[r²SCAN] (01-12)-oriented trigonal HfO9Sr3V2 surface [#164]: work function = 3.24 eV